Simulation summary

formula	space group	theory	remark	enthalpy of formation [eV per atom]
Pt-Zn-Ag compound PtZn₇Ag	Fmm2	DFT-LDA	doubtful: it includes the strain energy of another functional's geometry	-0.14